formula	symmetry	functional	bulk modulus [GPa]
Ca13Pd2	P-1	r2SCAN	19
Mg8RhIn2	Immm	r2SCAN	49